Fe4PtPd2Ni3 (P4mm)
functional: PET-OMat-S (machine-learned potential)
lowest optical phonon at the zone centre (negative if imaginary): 50.45 cm⁻¹

Zr6Fe7 (R-3m)
functional: DFT (PBEsol)
lowest optical phonon at the zone centre (negative if imaginary): 76.57 cm⁻¹

PScZr2 (Cmcm)
functional: DFT (PBEsol)
lowest optical phonon at the zone centre (negative if imaginary): 104.7 cm⁻¹

AlInN3Sc (C2/c)
functional: PET-OMat-S (machine-learned potential)
lowest optical phonon at the zone centre (negative if imaginary): -111.8 cm⁻¹

Ni6GaAl5 (Cmmm)
functional: DFT (PBEsol)
lowest optical phonon at the zone centre (negative if imaginary): 80.50 cm⁻¹

AuHfNb (P4/nmm)
functional: SevenNet-0 (machine-learned potential)
lowest optical phonon at the zone centre (negative if imaginary): 29.86 cm⁻¹

CoGa2 (Fddd)
functional: MACE-MPA-0 (machine-learned potential)
lowest optical phonon at the zone centre (negative if imaginary): 67.19 cm⁻¹

W4Rh5Zn (P4/mmm)
functional: DFT (PBEsol)
lowest optical phonon at the zone centre (negative if imaginary): 55.14 cm⁻¹

Fe3Sb2Ti2 (R3m)
functional: MACE-MPA-0 (machine-learned potential)
lowest optical phonon at the zone centre (negative if imaginary): 110.2 cm⁻¹

ordered Cd0.8Zn0.2S0.6Se0.4 (Cm)
functional: Stillinger-Weber (force field)
lowest optical phonon at the zone centre (negative if imaginary): 82.12 cm⁻¹

AuCu3Pd2 (P4/mmm)
functional: PET-OMAD-S (machine-learned potential)
lowest optical phonon at the zone centre (negative if imaginary): 89.94 cm⁻¹

CaO3Sr2 (P-3m1)
functional: DFT (PBEsol)
lowest optical phonon at the zone centre (negative if imaginary): 98.38 cm⁻¹

CoH6Rb3 (Fm-3m)
functional: MACE-MPA-0 (machine-learned potential)
lowest optical phonon at the zone centre (negative if imaginary): 79.17 cm⁻¹

Ge6Ni6Y (P6/mmm)
functional: DFT (PBEsol)
lowest optical phonon at the zone centre (negative if imaginary): 33.16 cm⁻¹

MoTi5Zn4 (P4/mmm)
functional: SevenNet-l3i5 (machine-learned potential)
lowest optical phonon at the zone centre (negative if imaginary): 58.42 cm⁻¹

Au2CuNiSn2 (Immm)
functional: DFT (PBEsol)
lowest optical phonon at the zone centre (negative if imaginary): 54.55 cm⁻¹

Al3Nb2Rh (P63/mmc)
functional: DFT (PBEsol)
lowest optical phonon at the zone centre (negative if imaginary): 94.31 cm⁻¹

AgPt4Zn5 (P4/mmm)
functional: PET-OMAD-S (machine-learned potential)
lowest optical phonon at the zone centre (negative if imaginary): 37.01 cm⁻¹

CoHfNiZr (Amm2)
functional: DFT (PBEsol)
lowest optical phonon at the zone centre (negative if imaginary): 110.3 cm⁻¹

Na2PtTe2 (Cmc21)
functional: PET-OMat-S (machine-learned potential)
lowest optical phonon at the zone centre (negative if imaginary): 15.05 cm⁻¹

Fe2IrRh6 (C2/m)
functional: MACE-MPA-0 (machine-learned potential)
lowest optical phonon at the zone centre (negative if imaginary): 95.13 cm⁻¹

MgO8Pt3 (R-3m)
functional: MACE-MPA-0+D3(BJ) (machine-learned potential)
lowest optical phonon at the zone centre (negative if imaginary): 99.78 cm⁻¹

AsTiV (P4/nmm)
functional: DFT (PBEsol)
lowest optical phonon at the zone centre (negative if imaginary): 121.4 cm⁻¹

Au2PRbSe4 (I222)
functional: DFT (PBEsol)
lowest optical phonon at the zone centre (negative if imaginary): 11.61 cm⁻¹